DFT results

Formula	Space group	System	Functional	Density of states N(E) averaged over approximately EF ± 0.2 eV [states/eV per atom]
tetragonal Nb2V2GeSi	P4mm	in the unit cell of Hf2V2GeSi	PBE	0.583